Simulation summary

trigonal SrZnAsO (P-3m1, no. 164) was studied in DFT (r2SCAN), where its Frohlich binding (hole) equals 44 meV and its Frohlich binding (electron) equals 25 meV.
Within DFT (r2SCAN), rhombohedral magnesium carbodiimide (MgCN<sub>2</sub>) (R-3m, no. 166) is found to have a Frohlich binding (hole) of 235 meV and a Frohlich binding (electron) of 195 meV.
Within DFT (r2SCAN), ilmenite-type ZnGeO3 (R-3) is found to have a Frohlich binding (hole) of 300 meV and a Frohlich binding (electron) of 90 meV.
Within DFT (r2SCAN), cubic ordered Cd<sub>0.25</sub>Zn<sub>0.75</sub>Se (P-43m, no. 215) is found to have a Frohlich binding (hole) of 28 meV and a Frohlich binding (electron) of 11 meV.
monoclinic trizinc divanadate (Zn<sub>3</sub>V<sub>2</sub>O<sub>8</sub>) (C2/c, no. 15) was studied in DFT (r2SCAN), where its Frohlich binding (hole) equals 241 meV and its Frohlich binding (electron) equals 258 meV.
zircon-type yttrium vanadate was studied in DFT (r2SCAN), where its Frohlich binding (hole) equals 364 meV and its Frohlich binding (electron) equals 174 meV.
chalcopyrite zinc tin diarsenide was studied in DFT (r2SCAN), where its Frohlich binding (hole) equals 4 meV and its Frohlich binding (electron) equals 1 meV.
Within DFT (r2SCAN), tetragonal copper aluminium ditelluride (CuAlTe<sub>2</sub>) (I-42d, no. 122) is found to have a Frohlich binding (hole) of 8 meV and a Frohlich binding (electron) of 5 meV.
Within DFT (r2SCAN), orthorhombic MgZn<sub>2</sub>S<sub>3</sub> (Cmc2<sub>1</sub>, no. 36) is found to have a Frohlich binding (hole) of 69 meV and a Frohlich binding (electron) of 31 meV.
Within DFT (r2SCAN), orthorhombic barium metatitanate is found to have a Frohlich binding (hole) of 255 meV and a Frohlich binding (electron) of 176 meV.
Within DFT (r2SCAN), NiAs-type baria is found to have a Frohlich binding (hole) of 164 meV and a Frohlich binding (electron) of 124 meV.
Within DFT (r2SCAN), orthorhombic ordered Hg<sub>0.25</sub>Zn<sub>0.75</sub>Se (Pmn2<sub>1</sub>, no. 31) is found to have a Frohlich binding (hole) of 22 meV and a Frohlich binding (electron) of 9 meV.
Within DFT (r2SCAN), In2S3 (Cc) is found to have a Frohlich binding (hole) of 51 meV and a Frohlich binding (electron) of 23 meV.
orthorhombic dibarium silicate (Pnma, no. 62) was studied in DFT (r2SCAN), where its Frohlich binding (hole) equals 420 meV and its Frohlich binding (electron) equals 162 meV.
orthorhombic CaTiO3 (Pnma) was studied in DFT (r2SCAN), where its Frohlich binding (hole) equals 392 meV and its Frohlich binding (electron) equals 191 meV.
Within DFT (r2SCAN), trigonal SrZn<sub>2</sub>As<sub>2</sub> (P-3m1, no. 164) is found to have a Frohlich binding (hole) of 13 meV and a Frohlich binding (electron) of 11 meV.
Within DFT (r2SCAN), molybdenite (moly disulfide) (P6<sub>3</sub>/mmc, no. 194) is found to have a Frohlich binding (hole) of 0.4 meV and a Frohlich binding (electron) of 0.5 meV.
tetragonal ordered In<sub>0.75</sub>Al<sub>0.25</sub>Sb (I-42m, no. 121) was studied in DFT (r2SCAN), where its Frohlich binding (hole) equals 3 meV and its Frohlich binding (electron) equals 1 meV.
alpha-trimagnesium dinitride was studied in DFT (r2SCAN), where its Frohlich binding (hole) equals 351 meV and its Frohlich binding (electron) equals 50 meV.
tetragonal SrCu<sub>2</sub>O<sub>2</sub> (I4<sub>1</sub>/amd, no. 141) was studied in DFT (r2SCAN), where its Frohlich binding (hole) equals 83 meV and its Frohlich binding (electron) equals 41 meV.
monoclinic BaCuSi<sub>2</sub>P<sub>3</sub> (P2<sub>1</sub>/m, no. 11) was studied in DFT (r2SCAN), where its Frohlich binding (hole) equals 19 meV and its Frohlich binding (electron) equals 17 meV.
tetragonal AgCuGa<sub>2</sub>Se<sub>4</sub> (I-4, no. 82) was studied in DFT (r2SCAN), where its Frohlich binding (hole) equals 11 meV and its Frohlich binding (electron) equals 5 meV.
Within DFT (r2SCAN), 3R-copper aluminum dioxide is found to have a Frohlich binding (hole) of 172 meV and a Frohlich binding (electron) of 77 meV.
orthorhombic ordered Sn<sub>0.75</sub>Ge<sub>0.25</sub>O<sub>2</sub> (Immm, no. 71) was studied in DFT (r2SCAN), where its Frohlich binding (hole) equals 193 meV and its Frohlich binding (electron) equals 76 meV.